According to r²SCAN and r²SCAN+rVV10, monoclinic Ba$_2$Cu$_2$S$_3$ (space group C2/m, no. 12) has a highest polar LO phonon frequency of 329 cm-1.

According to DFT-PBEsol, M-type GdTaO4 (space group C2/c) has a highest polar LO phonon frequency of 810 cm-1.

According to r²SCAN+U and HSE06, monoclinic CoF$_3$ (space group C2/c, no. 15) has a highest polar LO phonon frequency of 690 cm-1.

According to PBEsol+U, tetragonal CaCuF$_4$ (space group I4/mcm, no. 140) has a highest polar LO phonon frequency of 551 cm-1.

According to DFT (r2SCAN), orthorhombic MgSeO$_4$ (space group Pnma, no. 62) has a highest polar LO phonon frequency of 990 cm-1.

At the r²SCAN+U and HSE06 level, orthorhombic Y$_2$MnSbO$_7$ (space group Imma, no. 74) shows a highest polar LO phonon frequency of 756 cm-1.

At the r²SCAN+U and HSE06 level, SrAg2NiF6 (space group P21/c) shows a highest polar LO phonon frequency of 467 cm-1.

At the DFT (r2SCAN) level, monoclinic Mg(IO$_3$)$_2$ (space group P2$_1$, no. 4) shows a highest polar LO phonon frequency of 864 cm-1.

According to r²SCAN+U and HSE06, tetragonal CaMnGe (space group P4/nmm, no. 129) has a highest polar LO phonon frequency of 230 cm-1.

At the DFT (r2SCAN) level, rhombohedral Sr$_3$WO$_6$ (space group R$\bar{3}$, no. 148) shows a highest polar LO phonon frequency of 682 cm-1.

At the r²SCAN and r²SCAN+rVV10 level, rhombohedral MgAl$_2$Se$_2$S$_2$ (space group R$\bar{3}$m, no. 166) shows a highest polar LO phonon frequency of 581 cm-1.

At the r²SCAN and r²SCAN+rVV10 level, monoclinic MoO(P$_2$O$_7$) (space group C2/m, no. 12) shows a highest polar LO phonon frequency of 1363 cm-1.

At the r²SCAN+U and HSE06 level, tetragonal ZnMn$_2$O$_4$ (space group I4$_1$/amd, no. 141) shows a highest polar LO phonon frequency of 727 cm-1.

According to r²SCAN and HSE06, monoclinic CuMg(SeO$_4$)$_2$ (space group P2$_1$/c, no. 14) has a highest polar LO phonon frequency of 983 cm-1.

At the DFT (r2SCAN) level, monoclinic Ba$_2$ScTaS$_6$ (space group P2$_1$/c, no. 14) shows a highest polar LO phonon frequency of 390 cm-1.

At the r²SCAN and r²SCAN+rVV10 level, orthorhombic SrI$_2$ (space group Pnma, no. 62) shows a highest polar LO phonon frequency of 153 cm-1.

At the r²SCAN and r²SCAN+rVV10 level, CsSmGeS4 (space group P212121) shows a highest polar LO phonon frequency of 435 cm-1.

According to r²SCAN and r²SCAN+rVV10, orthorhombic Tl$_3$PbBr$_5$ has a highest polar LO phonon frequency of 141 cm-1.

According to r²SCAN+rVV10 and HSE06, triclinic VP$_2$S$_6$ (space group P1, no. 1) has a highest polar LO phonon frequency of 620 cm-1.

At the r²SCAN and r²SCAN+rVV10 level, tetragonal Ba$_2$HfTe$_2$S$_2$ (space group I4/mmm, no. 139) shows a highest polar LO phonon frequency of 377 cm-1.

According to DFT (r2SCAN), wurtsalt ZnZrN$_2$ (space group P3m1, no. 156) has a highest polar LO phonon frequency of 735 cm-1.

At the DFT (r2SCAN) level, cubic Li$_2$AgSb (space group F$\bar{4}$3m, no. 216) shows a highest polar LO phonon frequency of 305 cm-1.

According to r²SCAN+rVV10 and HSE06, monoclinic CuZn(OH)$_3$Cl (space group P2$_1$/m, no. 11) has a highest polar LO phonon frequency of 3695 cm-1.

At the r²SCAN+U and HSE06 level, triclinic ZnCo(PO$_4$)(OH) (space group P$\bar{1}$, no. 2) shows a highest polar LO phonon frequency of 3612 cm-1.